Calculated properties

trigonal YInAlN3 (space group No. 156) by GGA-PBE → theoretical density 6.247 g cm⁻³, nearest-neighbor distance averaged over all atoms 2.256 Å, unit-cell edge length a 3.263 Å, length of lattice vector c 7.863 Å, average distance from the In site to its 6 nearest neighbors 2.347 Å